Computed values

Crystal  Case  Method  Remark  Result
antipolar orthorhombic (Pbca) ZrO2 co-doped with 6.25 cat.% Zn and 6.25 cat.% W  zero stress, one Zr28Zn2W2O64 special quasirandom structure (SQS)  r2SCAN+rVV10  not checked against measurements  theoretical band gap (counting any defect levels) 2.8 eV
(Ca, Hf) co-doped layered hexagonal GaN with 16.7% Ca and 16.7% Hf on the cation sites, layers held flat  on a wurtzite-phase (0001) template at -2% epitaxial strain, single quasirandom Ga32Ca8Hf8N48 supercell  HSE06 on r2SCAN+rVV10 geometries  this method missed its lab check  theoretical band gap (counting any defect levels) 2.6 eV
polar orthorhombic (Pca21) HfO2 with La on 12.5% of the cation sites and compensating vacancies on 3.12% of the O sites, with the dopants filling adjacent cation planes in turn, normal to the polar phase's b axis  Hf28La4O62 cell at its equilibrium lattice parameters  PBEsol  not checked against measurements  theoretical band gap (counting any defect levels) 3.5 eV
Ba-substituted Pbca Hf0.75Zr0.25O2 (antipolar orthorhombic), Ba/(all cations) = 6.25%, compensating O vacancy site fraction = 3.12%  zero stress, one Hf23Zr7Ba2O62 special quasirandom structure (SQS)  HSE06 on r2SCAN+rVV10 geometries  not checked against measurements  theoretical band gap (counting any defect levels) 5.6 eV
Sr-substituted Pbca HfO2 (antipolar orthorhombic), Sr/(all cations) = 6.25%, compensating O vacancy site fraction = 3.12%  epitaxially strained to the (001) plane of the polar phase at -2% biaxial strain, in its own lowest-energy orientation, single Hf30Sr2O62 SQS  HSE06 on r2SCAN+rVV10 geometries  not checked against measurements  theoretical band gap (counting any defect levels) 5.8 eV
polar orthorhombic HfO2 (space group 29) with cation-site Y at 6.25% and compensating O vacancies on 1.56% of the O sublattice  epitaxially strained to the (111) plane of the polar phase at 0% biaxial strain, in its own lowest-energy orientation, single Hf30Y2O63 SQS  HSE06 on r2SCAN+rVV10 geometries  not checked against measurements  theoretical band gap (counting any defect levels) 4.9 eV
Pca2₁ HfO2 with 6.25% Al on cation sites and 3.12% H on anion sites  zero stress, one Hf30Al2O62H2 special quasirandom structure (SQS)  HSE06 on r2SCAN+rVV10 geometries  not checked against measurements  theoretical band gap (counting any defect levels) 5.8 eV
polar orthorhombic Hf0.5Zr0.5O2 (space group 29) with cation-site Cr at 12.5% and compensating O vacancies on 3.12% of the O sublattice  stress-free, single Hf14Zr14Cr4O62 special quasirandom structure, collective polarization reversal through the Pbcm intermediate with oxygen crossing the cation planes  HSE06 on r2SCAN+rVV10 geometries  -  theoretical band gap (at the transition state) 3.7 eV
polar orthorhombic Hf0.5Zr0.5O2 (space group 29) with cation-site Zn at 3.12% and compensating O vacancies on 1.56% of the O sublattice  (111) film, 0% biaxial strain, Zr16Hf15ZnO63 SQS cell, homogeneous polarization switching via the tetragonal phase  HSE06 on r2SCAN+rVV10 geometries  -  theoretical band gap (at the transition state) 5.5 eV
layered hexagonal (held flat) Al0.75Sc0.25N with P on 4.17% of the anion sites  zero stress, one Al36Sc12P2N46 special quasirandom structure (SQS)  r2SCAN  the same calculation in HSE06 missed its lab check  theoretical band gap (counting any defect levels) 1.8 eV
Sr-doped, O-deficient tetragonal ZrO2 (P42/nmc) with Sr on 6.25% of cation sites and compensating vacancies on 3.12% of O sites  epitaxially strained to the (001) plane of the polar phase at -2% biaxial strain, in its own lowest-energy orientation, single Zr30Sr2O62 SQS  HSE06 on r2SCAN+rVV10 geometries  not checked against measurements  theoretical band gap (counting any defect levels) 5.7 eV
Ruddlesden-Popper Ba4Ti3O10  (001) film at +2% biaxial strain, space group Fmm2  HSE06 on r2SCAN+rVV10 geometries  not checked against measurements  theoretical band gap 4.0 eV
wurtzite AlN with Y on 33.3% of the cation sites  (0001) film at +2% biaxial strain, one quasi-random Al32Y16N48 cell, lowest unconstrained path found for polarization reversal in 48 formula units  HSE06 on r2SCAN+rVV10 geometries  -  theoretical band gap (at the transition state) 3.5 eV
polar orthorhombic (Pca21) HfO2 with La on 6.25% of the cation sites and P on 6.25% of the cation sites  stress-free, one quasi-random Hf28La2P2O64 cell  HSE06 on r2SCAN+rVV10 geometries  not checked against measurements; the polar phase is strongly distorted  theoretical band gap (counting any defect levels) 5.9 eV
monoclinic (P21/c) Hf0.5Zr0.5O2 with Al on 3.12% of the cation sites and P on 3.12% of the cation sites  stress-free, one quasi-random Hf15Zr15AlPO64 cell  r2SCAN  not checked against measurements  theoretical band gap (counting any defect levels) 4.3 eV
antiparallel bilayer of GaSe-type AlSe on GaSe in AbbA BaaB stacking  atomic planes listed from the bottom, A/B/C for anions, layers strained to share one in-plane unit cell  rev-vdW-DF2 with spin-orbit coupling  not checked against measurements  theoretical band gap 1.6 eV
Pca2₁ ZrO2 with 3.12% Sc on cation sites and 1.56% H on anion sites  at zero stress, one Zr31ScO63H SQS realization, spatially uniform switching, roles of polar and spacer layers exchanged  HSE06 on r2SCAN+rVV10 geometries  the band's highest image may be no saddle; another path to the same state is lower  theoretical band gap (at the transition state) 5.9 eV
antipolar orthorhombic (Pbca) HfO2 co-doped with 3.12 cat.% Ca and 6.25 cat.% Nb  zero stress, one Hf29Nb2CaO64 special quasirandom structure (SQS)  LDA  not checked against measurements  theoretical band gap (counting any defect levels) 3.2 eV
zinc blende AlN co-doped with 4.17% In and 4.17% Y on the cation sites  zero stress, one Al44In2Y2N48 special quasirandom structure (SQS)  HSE06 on r2SCAN+rVV10 geometries  this method missed its lab check  theoretical band gap (counting any defect levels) 4.3 eV
polar Pca21 ZrO2 containing 6.25 Al atoms per 100 cation sites and 1.56 compensating vacancies per 100 O sites (dopants successively filling adjacent cation sheets normal to [001])  zero stress, Zr30Al2O63 supercell, lowest-energy unconstrained polarization switching path found for 32 formula units  HSE06 on r2SCAN+rVV10 geometries  -  theoretical band gap (at the transition state) 5.5 eV
Ruddlesden-Popper phase Ba4Zr3O10  (001) film strained biaxially by +2%, Cmce symmetry  DD-PBE0 on r2SCAN+rVV10 geometries  not checked against measurements  theoretical band gap 5.0 eV
layered hexagonal (held flat) Al0.75Sc0.25N with Ca on 8.33% of the cation sites and Zr on 8.33% of the cation sites  stress-free, one quasi-random Al28Sc12Zr4Ca4N48 cell  HSE06 on r2SCAN+rVV10 geometries  this method missed its lab check  theoretical band gap (counting any defect levels) 2.4 eV
(Sc, Mo)-codoped t-HfO2 (P42/nmc) with dopants on 12.5% and 6.25% of cation sites, respectively  zero stress, one Hf26Sc4Mo2O64 special quasirandom structure (SQS)  HSE06  not checked against measurements; the tetragonal cell is distorted, and is tetragonal only on average  theoretical band gap (counting any defect levels) 3.8 eV
antipolar orthorhombic (Pbca) Hf0.5Zr0.5O2 with Sr on 3.12% of the cation sites and compensating vacancies on 1.56% of the O sites  clamped to the polar phase's (111) plane at -1% biaxial strain, in its own lowest orientation, one quasi-random Zr16Hf15SrO63 cell  HSE06 on r2SCAN+rVV10 geometries  not checked against measurements  theoretical band gap (counting any defect levels) 5.6 eV
antipolar orthorhombic (Pbca) HfO2 co-doped with 6.25 cat.% Y and 3.12 cat.% W  zero stress, one Hf29Y2WO64 special quasirandom structure (SQS)  PBEsol  not checked against measurements  theoretical band gap (counting any defect levels) 2.6 eV
(Li, Ta) co-doped layered hexagonal AlN with 12.5% Li and 12.5% Ta on the cation sites, layers held flat  zero stress, one Al36Li6Ta6N48 special quasirandom structure (SQS)  HSE06 on r2SCAN+rVV10 geometries  this method missed its lab check  theoretical band gap (counting any defect levels) 0.9 eV
zinc blende GaN co-doped with 16.7% Be and 16.7% Si on the cation sites  zero stress, one Ga32Be8Si8N48 special quasirandom structure (SQS)  LDA  the same calculation in HSE06 missed its lab check  theoretical band gap (counting any defect levels) 2.6 eV
polar orthorhombic (Pca21) HfO2 with Al on 6.25% of the cation sites and Ta on 6.25% of the cation sites  (001) film at 0% biaxial strain, one quasi-random Hf28Al2Ta2O64 cell, uniform polarization reversal with the polar and spacer layers swapping roles  HSE06 on r2SCAN+rVV10 geometries  -  theoretical band gap (at the transition state) 5.5 eV
a bilayer of ZrSSe (S-Zr-Se from the bottom) on ZrS2 in AbC BcA stacking  sites lettered from the bottom, anions in capitals, strained to a common lattice  HSE06 on r2SCAN+rVV10 geometries  not checked against measurements  theoretical band gap 1.2 eV
N,F-codoped monoclinic Hf0.5Zr0.5O2 (P21/c) with N on 3.12% and F on 3.12% of anion sites  zero stress, one Hf16Zr16O60N2F2 special quasirandom structure (SQS)  HSE06 on r2SCAN+rVV10 geometries  not checked against measurements  theoretical band gap (counting any defect levels) 5.1 eV
wurtzite-phase AlN in which 25% of the cations are replaced by magnesium and 25% by hafnium, with the substituents filling neighboring basal cation layers one by one  Al24Mg12Hf12N48 cell at its equilibrium lattice parameters  HSE06  this method missed its lab check  theoretical band gap (counting any defect levels) 3.1 eV
Zn0.67Mg0.33O (wurtzite), Be content 4.17% of cation sites  unstressed, one Zn30Mg16Be2O48 SQS, uniform polarity inversion across the flat-layer hexagonal state  HSE06 on r2SCAN+rVV10 geometries  -  theoretical band gap (at the transition state) 3.4 eV